Computed values

Within r2SCAN, HfIrGe [Pnma] is found to have a free-carrier plasma energy without interband screening of 2.83 eV, a smallest eigenvalue of the unscreened plasma frequency tensor of 2.60 eV, a position of the lowest plasmon resonance of 21.66 eV, an α_s (opaque sample) of 51 %, a fraction of daylight transmitted by a 10-nm-thick film of 23 % and a hyperbolic bandwidth of 0.00 eV.

rhombohedral In₃Au₈Ca [R3m, rhombohedral] was studied in r2SCAN, where its free-carrier plasma energy without interband screening equals 4.53 eV, its smallest eigenvalue of the unscreened plasma frequency tensor equals 4.47 eV, its position of the lowest plasmon resonance equals 9.56 eV, its −ε_1/ε_2 at 633 nm equals 0.63, its α_s (opaque sample) equals 32 % and its fraction of daylight transmitted by a 10-nm-thick film equals 29 %.

tetragonal Ni₄Fe₅ [I4/mmm, tetragonal] was studied in r2SCAN, where its free-carrier plasma energy without interband screening equals 6.51 eV, its smallest eigenvalue of the unscreened plasma frequency tensor equals 6.23 eV, its position of the lowest plasmon resonance equals 12.34 eV, its −ε_1/ε_2 at 633 nm equals 0.36, its α_s (opaque sample) equals 32 % and its fraction of daylight transmitted by a 10-nm-thick film equals 21 %.

Within r2SCAN, hexagonal Al₄Ag₆Ba [P-6m2, hexagonal] is found to have a free-carrier plasma energy without interband screening of 5.24 eV, a smallest eigenvalue of the unscreened plasma frequency tensor of 4.73 eV, a position of the lowest plasmon resonance of 9.82 eV, a −ε_1/ε_2 at 633 nm of 0.94, an α_s (opaque sample) of 27 % and a fraction of daylight transmitted by a 10-nm-thick film of 31 %.

Within r2SCAN, tetragonal IrRu₄Sc₅ [P4/mmm, tetragonal] is found to have a free-carrier plasma energy without interband screening of 6.67 eV, a smallest eigenvalue of the unscreened plasma frequency tensor of 6.31 eV, a position of the lowest plasmon resonance of 11.39 eV, an α_s (opaque sample) of 39 %, a fraction of daylight transmitted by a 10-nm-thick film of 37 % and a hyperbolic bandwidth of 0.00 eV.

Within r2SCAN, tetragonal Au₃CuLa₂Ge₄ [P-4m2, tetragonal] is found to have a free-carrier plasma energy without interband screening of 4.23 eV, a smallest eigenvalue of the unscreened plasma frequency tensor of 3.28 eV, a position of the lowest plasmon resonance of 13.29 eV, an α_s (opaque sample) of 43 %, a fraction of daylight transmitted by a 10-nm-thick film of 23 % and a hyperbolic bandwidth of 0.00 eV.

Within r2SCAN, tetragonal ordered Mg₀.₅Zn₀.₅Au [I-4m2, tetragonal] is found to have a free-carrier plasma energy without interband screening of 6.92 eV, a smallest eigenvalue of the unscreened plasma frequency tensor of 5.56 eV, a −ε_1/ε_2 at 633 nm of 1.0, an α_s (opaque sample) of 26 %, a fraction of daylight transmitted by a 10-nm-thick film of 22 % and a hyperbolic bandwidth of 0.05 eV.

Within r2SCAN, tetragonal Al₂PdIrSr [P4/nmm, tetragonal] is found to have a free-carrier plasma energy without interband screening of 4.48 eV, a smallest eigenvalue of the unscreened plasma frequency tensor of 3.58 eV, a position of the lowest plasmon resonance of 14.14 eV, a −ε_1/ε_2 at 633 nm of 0.44, an α_s (opaque sample) of 35 % and a fraction of daylight transmitted by a 10-nm-thick film of 30 %.